{"compound": "otherwise H-covered Si(001)-2×1", "system": "band of the rock of SbH2 bonded to Ge (one mode per cell) at the reacting site after the step SbH3(g) → SbH2* + H* (at the two atoms of one dimer (bare Ge and bare Ge)), 2.4 nm² cell", "method": "GGA-PBEsol", "remark": "not checked against measurements; the product may have lower forms", "infrared intensity (per cell, field normal to the surface) [km/mol]": 0.7}
{"compound": "amorphous SiO2 surface with 4.1 OH groups per nm²", "system": "band of the symmetric N-C stretch of CH3 bonded to N (mixed with the rock of CH3 bonded to N; 2 modes per cell) at the reacting site before the step O-H* + O-Hf(C5H5)(NMe2)2* → (O)2Hf(C5H5)(NMe2)* + HNMe2 (earlier: HfCp(NMe2)3 binds at O-H and loses NMe2 as HNMe2), 1.5 nm² cell", "method": "GGA-PBEsol", "remark": "not checked against measurements; one small patch, and a learned potential made the glass; rough, from few k-points", "infrared intensity (per cell, summed over both in-plane directions) [km/mol]": 440}